First-principles data

At the DFT (r2SCAN) level, Cl on Se's site next to interstitial H in 2H-WSe2 (space group P63/mmc) (2H polytype, at the measured lattice, charge 0, Cs symmetry, local vibrational mode: the highest of 3, mainly a stretch of W-H) shows an anharmonic fundamental wavenumber (along this mode alone) of 2294 cm-1, an anharmonic first-overtone wavenumber of 4508 cm-1, an anharmonic fundamental wavenumber (with D in place of H) of 1643 cm-1, an anharmonic H/D wavenumber ratio of 1.396 and an anharmonic change of the wavenumber (from the harmonic one) of -3.2 %.
At the DFT (r2SCAN) level, a zinc vacancy adjacent to the hydrogen interstitial (V_Zn–H_i) in ZnTe (space group F-43m) (charge -1, C3v symmetry, local vibrational mode: the highest of 2, mainly a stretch of Te-H) shows an anharmonic fundamental wavenumber (along this mode alone) of 1905 cm-1, an anharmonic first-overtone wavenumber of 3697 cm-1, an anharmonic fundamental wavenumber (with D in place of H) of 1376 cm-1, an anharmonic H/D wavenumber ratio of 1.385 and an anharmonic change of the wavenumber (from the harmonic one) of -5.3 %.
According to DFT (r2SCAN), a boron atom occupying an indium lattice site adjacent to the hydrogen interstitial (B_In–H_i) in zinc-blende InP (space group F-43m) (charge -1, C3v symmetry, local vibrational mode: the highest of 7 found about its light atoms, mainly a stretch of B-H) (remark: the defect has a further local mode, which wasn't calculated) has an anharmonic fundamental wavenumber (along this mode alone) of 2284 cm-1, an anharmonic first-overtone wavenumber of 4449 cm-1, an anharmonic fundamental wavenumber (with D in place of H) of 1702 cm-1, an anharmonic H/D wavenumber ratio of 1.342 and an anharmonic change of the wavenumber (from the harmonic one) of -5.0 %.